DFT results

Task: estimate the PET-OMAD-S (machine-learned potential) result for W$_{2}$Mo$_{4}$RuCu (#47).
Answer: shear modulus (VRH average) 94.42 GPa, Hill Young's modulus E$_{H}$ 252.3 GPa, isotropic Poisson ratio (VRH) 0.336, polycrystalline P-wave velocity 5.450 km s⁻¹, S-wave velocity of the polycrystalline material 2.710 km s⁻¹ and θ$_{D}$ from the mean sound velocity 368.9 K

Q: What does MACE-MPA-0 (machine-learned potential) give for PdNi2AgCu2 (Cmmm)?
A: The shear modulus (VRH average) is 45.02 GPa, the Hill Young's modulus E$_{H}$ is 118.6 GPa, the isotropic Poisson ratio (VRH) is 0.317, the polycrystalline P-wave velocity is 4.576 km s⁻¹, the S-wave velocity of the polycrystalline material is 2.369 km s⁻¹ and the θ$_{D}$ from the mean sound velocity is 314.5 K.

Q: What does MACE-MPA-0 (machine-learned potential) give for Hg$_{7}$S$_{3}$Te$_{4}$ (#44)?
A: The shear modulus (VRH average) is 13.56 GPa, the Hill Young's modulus E$_{H}$ is 36.13 GPa, the isotropic Poisson ratio (VRH) is 0.332, the polycrystalline P-wave velocity is 2.715 km s⁻¹, the S-wave velocity of the polycrystalline material is 1.362 km s⁻¹ and the θ$_{D}$ from the mean sound velocity is 142.3 K.

Task: estimate the PET-OMat-S (machine-learned potential) result for ordered Al$_{1.5}$Ga$_{0.5}$NP (#35).
Answer: shear modulus (VRH average) 65.82 GPa, Hill Young's modulus E$_{H}$ 165.4 GPa, Γ-point frequency of the computational cell's topmost phonon branch 531.4 cm^-1, isotropic Poisson ratio (VRH) 0.257, estimated Vickers hardness (empirical correlation) 9.939 GPa and polycrystalline P-wave velocity 7.845 km s⁻¹

Task: estimate the PBEsol result for Ti$_{3}$TaN$_{2}$ (#44).
Answer: shear modulus (VRH average) 91.05 GPa, Hill Young's modulus E$_{H}$ 238.9 GPa, Drude plasma energy ħω_p averaged over directions 3.234 eV, direction-averaged ρλ 15.83 10⁻¹⁶ Ω m², isotropic Poisson ratio (VRH) 0.312 and polycrystalline P-wave velocity 6.545 km s⁻¹

Q: What does rVV10 give for BiSbSSe$_{2}$ (#12)?
A: The shear modulus (VRH average) is 22.10 GPa, the Hill Young's modulus E$_{H}$ is 55.67 GPa, the Γ-point frequency of the computational cell's topmost phonon branch is 233.3 cm^-1 and the isotropic Poisson ratio (VRH) is 0.260.

Task: estimate the PET-OMAD-S (machine-learned potential) result for ordered Sc$_{0.5}$In$_{0.25}$Al$_{0.25}$N (#6).
Answer: shear modulus (VRH average) 51.23 GPa, Hill Young's modulus E$_{H}$ 137.4 GPa, isotropic Poisson ratio (VRH) 0.341, polycrystalline P-wave velocity 6.898 km s⁻¹, S-wave velocity of the polycrystalline material 3.388 km s⁻¹ and θ$_{D}$ from the mean sound velocity 477.1 K

Task: estimate the PET-MAD-S 1.6 (machine-learned potential) result for NaCuMgSnSe4 (I-4).
Answer: shear modulus (VRH average) 12.61 GPa, Hill Young's modulus E$_{H}$ 34.47 GPa, elastic stiffness c11 52.32 GPa, elastic stiffness c12 37.73 GPa, elastic stiffness c13 37.92 GPa and elastic stiffness c33 57.51 GPa

Task: estimate the PBEsol result for ordered In$_{0.5}$Ga$_{0.25}$Al$_{0.25}$Sb (#115).
Answer: shear modulus (VRH average) 23.52 GPa, Hill Young's modulus E$_{H}$ 60.30 GPa, elastic stiffness c11 81.23 GPa, elastic stiffness c12 22.84 GPa, elastic stiffness c13 35.12 GPa and elastic stiffness c33 65.90 GPa

Q: What does PET-OMat-S (machine-learned potential) give for Ta$_{4}$Co$_{3}$ (#191)?
A: The shear modulus (VRH average) is 91.56 GPa, the Hill Young's modulus E$_{H}$ is 238.9 GPa, the elastic stiffness c11 is 359.5 GPa, the elastic stiffness c12 is 123.8 GPa, the elastic stiffness c13 is 114.6 GPa and the elastic stiffness c33 is 409.6 GPa.

Task: estimate the MACE-MPA-0 (machine-learned potential) result for Y$_{2}$HfO$_{3}$ (#139).
Answer: shear modulus (VRH average) 47.92 GPa, Hill Young's modulus E$_{H}$ 131.6 GPa, elastic stiffness c11 235.2 GPa, elastic stiffness c12 137.0 GPa, elastic stiffness c13 138.3 GPa and elastic stiffness c33 264.6 GPa

Q: What does PET-OMAD-S (machine-learned potential) give for MgCdZn4Te6 (P3m1)?
A: The shear modulus (VRH average) is 18.49 GPa, the Hill Young's modulus E$_{H}$ is 48.65 GPa, the elastic stiffness c11 is 68.90 GPa, the elastic stiffness c12 is 33.83 GPa, the elastic stiffness c13 is 25.87 GPa and the elastic stiffness c33 is 87.46 GPa.

Q: What does PET-MAD-S 1.6 (machine-learned potential) give for Mg$_{3}$AgAl$_{3}$Ge$_{2}$ (#189)?
A: The shear modulus (VRH average) is 30.32 GPa, the Hill Young's modulus E$_{H}$ is 79.30 GPa, the elastic stiffness c11 is 106.2 GPa, the elastic stiffness c12 is 54.11 GPa, the elastic stiffness c13 is 41.35 GPa and the elastic stiffness c33 is 132.7 GPa.

Q: What does PBEsol give for Rb$_{2}$TeCl$_{6}$ (rubidium hexachlorotellurate) (#87)?
A: The shear modulus (VRH average) is 4.13 GPa, the Hill Young's modulus E$_{H}$ is 10.95 GPa, the elastic stiffness c11 is 20.26 GPa, the elastic stiffness c12 is 5.90 GPa, the elastic stiffness c13 is 7.69 GPa and the elastic stiffness c33 is 13.06 GPa.

Task: estimate the Stillinger-Weber (force field) result for ordered Hg$_{0.5}$Zn$_{0.5}$Se$_{0.75}$Te$_{0.25}$ (#8).
Answer: shear modulus (VRH average) 23.37 GPa, Hill Young's modulus E$_{H}$ 61.90 GPa, isotropic Poisson ratio (VRH) 0.324, polycrystalline P-wave velocity 3.596 km s⁻¹, S-wave velocity of the polycrystalline material 1.833 km s⁻¹ and θ$_{D}$ from the mean sound velocity 204.5 K

Q: What does MACE-MPA-0+D3(BJ) (machine-learned potential) give for MgGa$_{4}$O$_{7}$ (#15)?
A: The shear modulus (VRH average) is 44.11 GPa, the Hill Young's modulus E$_{H}$ is 116.8 GPa, the isotropic Poisson ratio (VRH) is 0.324, the polycrystalline P-wave velocity is 6.063 km s⁻¹, the S-wave velocity of the polycrystalline material is 3.094 km s⁻¹ and the θ$_{D}$ from the mean sound velocity is 445.1 K.